DFT results

Crystal & Case & Method & Remark & Out-of-plane zero-field polarization of the structure in the film's middle [μC/cm²] & Electric displacement field in the film's middle [μC/cm²] \\
\hline
tetragonal P4mm BaTiO3(001) slab between two VN(001) contacts held at the same potential & 17 cation planes thick, ending in TiO2, rock-salt VN strained to fit the film, abrupt single-domain model & r2SCAN+rVV10 & not checked against measurements; carriers spilled into the film in r2SCAN+rVV10, so barriers and fields reflect a pinned band edge, not the interface & 31.9 & 31.8 \\